DFT results

When La3Rh4Si2 in C2/m is calculated with r2SCAN, the interband ε2 averaged over 800–2500 nm is 31.
When MgHfZr2 in R-3m is calculated with r2SCAN, the interband ε2 averaged over 800–2500 nm is 37.
We ran r2SCAN on ScZrZn17 in R3m and found that its interband ε2 averaged over 800–2500 nm is 43.
We ran r2SCAN on Ta3V8Pt in R3m and found that its interband ε2 averaged over 800–2500 nm is 51.
When BaRh2SnGe in I4mm is calculated with r2SCAN, the interband ε2 averaged over 800–2500 nm is 23.
When YSn in Cmcm is calculated with r2SCAN, the interband ε2 averaged over 800–2500 nm is 18.
When Zr3NiRhAuZn3 in P-6 is calculated with r2SCAN, the interband ε2 averaged over 800–2500 nm is 35.
We ran r2SCAN+rVV10 on Ba3Pt2Sb3 in Cmcm and found that its interband ε2 averaged over 800–2500 nm is 12.
We ran r2SCAN on YPdAu2 in Pmmn and found that its interband ε2 averaged over 800–2500 nm is 25.
We ran r2SCAN on Ca3La3Si4 in Amm2 and found that its interband ε2 averaged over 800–2500 nm is 14.
When Zr5Sn3O in P63/mcm is calculated with r2SCAN, the interband ε2 averaged over 800–2500 nm is 25.
We ran r2SCAN on La3TaPd12 in P4/mmm and found that its interband ε2 averaged over 800–2500 nm is 15.